DFT results

When CaCoSi (P4/nmm) is calculated with r²SCAN+rVV10, the exfoliation energy is 65.9 meV/Å², the exfoliation energy is 164 meV/atom, the layer states at Fermi level is 0.77 per eV per atom, the layer work function is 2.91 eV and the layer thickness between outermost nuclei is 4.82 Å.
We ran r²SCAN+rVV10 on RbAlN4H8 (P4/n, no. 85) and found that its exfoliation energy is 18.9 meV/Å², its exfoliation energy is 35 meV/atom, its layer ionisation energy is 4.43 eV and its layer electron affinity is 0.79 eV.